DFT results

HSE06 hybrid DFT gives K₃ScF₆ (space group I4/m) a density of 2.594 g/cm³, a mean nearest-neighbour distance of 2.216 Å, a cell length a of 6.239 Å, a unit-cell parameter c of 9.087 Å and an avg. NN distance at the Sc site (6 neighbors) of 2.018 Å.
r2SCAN meta-GGA gives YIrFeB₂ (space group I4̄m2) a density of 8.939 g/cm³, a mean nearest-neighbour distance of 2.255 Å, a cell length a of 3.760 Å, a unit-cell parameter c of 9.426 Å and an avg. NN distance at the Y site (16 neighbors) of 3.034 Å.
r2SCAN meta-GGA gives Hf₄AuHgC₂ (space group P6̄m2) a density of 14.10 g/cm³, a mean nearest-neighbour distance of 2.452 Å, a cell length a of 3.287 Å, a unit-cell parameter c of 14.29 Å and an avg. NN distance at the Hg site (12 neighbors) of 3.180 Å.
r2SCAN meta-GGA gives TaNi₃Ge₂ (space group P6₃/mmc) a density of 10.86 g/cm³, a mean nearest-neighbour distance of 2.434 Å, a cell length a of 4.010 Å, a unit-cell parameter c of 11.03 Å and an avg. NN distance at the Ta site (14 neighbors) of 2.754 Å.
r²SCAN+D3(BJ) gives Cd3Bi2S2Cl8 (space group C2/m) a density of 4.697 g/cm³, a mean nearest-neighbour distance of 2.601 Å, a cell length a of 12.94 Å, a b lattice parameter of 7.573 Å, a unit-cell parameter c of 9.079 Å and a conventional unit cell angle β of 118.8 deg.
r2SCAN meta-GGA predicts that InPt₅Pd₂ (space group I4/mmm) has a density of 17.31 g/cm³, a mean nearest-neighbour distance of 2.771 Å, a cell length a of 3.982 Å, a unit-cell parameter c of 15.77 Å and an avg. NN distance at the In site (12 neighbors) of 2.815 Å.
r²SCAN+rVV10 gives InGeTe4 (space group Cmc21) (at 1.5 GPa) a density of 6.778 g/cm³, a mean nearest-neighbour distance of 2.845 Å and an avg. NN distance at the In site (8 neighbors) of 3.246 Å.
r2SCAN meta-GGA gives CoMo₂Si₂ (space group C2/m) a density of 7.750 g/cm³, a mean nearest-neighbour distance of 2.308 Å, a cell length a of 9.692 Å, a b lattice parameter of 3.518 Å, a unit-cell parameter c of 8.915 Å and a conventional unit cell angle β of 120.0 deg.
DFT (PBEsol) predicts that C15 ZrMn₂ has a density of 8.041 g/cm³, a mean nearest-neighbour distance of 2.590 Å, a cell length a of 6.926 Å and an avg. NN distance at the Zr site (16 neighbors) of 2.903 Å.
r2SCAN meta-GGA predicts that Sc₅P₄Se (space group Immm) has a density of 3.709 g/cm³, a mean nearest-neighbour distance of 2.637 Å, a cell length a of 3.779 Å, a b lattice parameter of 5.347 Å, a unit-cell parameter c of 18.95 Å and an avg. NN distance at the P site (6 neighbors) of 2.658 Å.
HSE06 hybrid DFT gives HfSe2 (space group Pca21) a density of 8.248 g/cm³, a mean nearest-neighbour distance of 2.633 Å, a cell length a of 6.648 Å, a b lattice parameter of 6.338 Å, a unit-cell parameter c of 6.430 Å and a d_avg (Se site to first-shell neighbours) of 2.731 Å. When HfSe2 (P-3m1) is measured, the density is 7.46 g/cm³.
r2SCAN meta-GGA predicts that TiIrCoCu (space group F-43m) has a density of 11.42 g/cm³, a mean nearest-neighbour distance of 2.578 Å, a cell length a of 5.953 Å and an avg. NN distance at the Cu site (8 neighbors) of 2.578 Å.
r2SCAN meta-GGA gives WPd (space group P4/nmm) a density of 15.62 g/cm³, a mean nearest-neighbour distance of 2.713 Å, a cell length a of 3.260 Å, a unit-cell parameter c of 5.807 Å and an avg. NN distance at the W site (14 neighbors) of 2.899 Å.
DFT (PBEsol) predicts that MnTaMoIr (space group P4₂/mmc) has a density of 14.68 g/cm³ and a mean nearest-neighbour distance of 2.681 Å.
DFT (PBEsol) predicts that ordered YCo₂Si₀.₅Ge₀.₅ (space group Amm2) (opposite spins on successive (110) layers) has a density of 7.008 g/cm³ and a mean nearest-neighbour distance of 2.412 Å.
r²SCAN+D3(BJ) gives Zr₂NbSnS₈ (space group P2/m) a density of 4.096 g/cm³, a mean nearest-neighbour distance of 2.513 Å, a cell length a of 5.845 Å, a b lattice parameter of 3.579 Å, a unit-cell parameter c of 12.61 Å and a conventional unit cell angle β of 90.12 deg.
r2SCAN meta-GGA gives TiV₂Co (space group Immm) a density of 6.626 g/cm³, a mean nearest-neighbour distance of 2.494 Å, a cell length a of 2.991 Å, a b lattice parameter of 3.988 Å, a unit-cell parameter c of 8.767 Å and an avg. NN distance at the Co site (8 neighbors) of 2.549 Å.
r2SCAN meta-GGA predicts that Sc4Co3 (space group R-3m) has a density of 5.057 g/cm³, a mean nearest-neighbour distance of 2.651 Å, a cell length a of 4.354 Å, a unit-cell parameter c of 21.39 Å and an avg. NN distance at the Co site (8 neighbors) of 2.675 Å.
DFT (PBEsol) gives RhPt₃ (space group Pmmn) a density of 19.38 g/cm³, a mean nearest-neighbour distance of 2.708 Å, a cell length a of 4.606 Å, a b lattice parameter of 5.437 Å, a unit-cell parameter c of 4.707 Å and an avg. NN distance at the Pt site (12 neighbors) of 2.753 Å.
r2SCAN meta-GGA gives Al₂In₂NPAs₂ (space group C2) a density of 4.713 g/cm³, a mean nearest-neighbour distance of 2.238 Å, a cell length a of 7.867 Å, a b lattice parameter of 10.84 Å, a unit-cell parameter c of 7.909 Å and a conventional unit cell angle β of 90.42 deg.
r2SCAN meta-GGA gives Sn2Ge2Pb3 (space group R3m) a density of 6.955 g/cm³, a mean nearest-neighbour distance of 2.742 Å, a cell length a of 4.559 Å, a unit-cell parameter c of 79.91 Å and an avg. NN distance at the Pb site (4 neighbors) of 2.886 Å.
r2SCAN meta-GGA predicts that B2 W₀.₅Mo₀.₅ (biaxially strained by +2% in the (001) plane) has a density of 14.30 g/cm³, a mean nearest-neighbour distance of 2.764 Å, a d_min(W–first shell) of 2.764 Å, a distance from W to its farthest first-shell neighbor of 2.764 Å and a perpendicular strain ε⊥ along the (001) normal of -1.297 %.
r2SCAN meta-GGA gives Zn₃SnSe₂Te₂ (space group P4/mmm) a density of 6.412 g/cm³, a mean nearest-neighbour distance of 2.704 Å, a cell length a of 4.141 Å, a unit-cell parameter c of 10.99 Å and an avg. NN distance at the Zn site (6 neighbors) of 2.856 Å.
r2SCAN meta-GGA predicts that iron(II) sulfide (space group P6₃/mmc) (remark: doubtful: a missing or small moment may come from starting with too little spin, or none) has a density of 5.972 g/cm³, a mean nearest-neighbour distance of 2.306 Å, a cell length a of 3.333 Å, a unit-cell parameter c of 5.081 Å and an avg. NN distance at the Fe site (6 neighbors) of 2.306 Å. Experiment gives FeS (phase not stated) a density of 4.84 g/cm³ (293 K).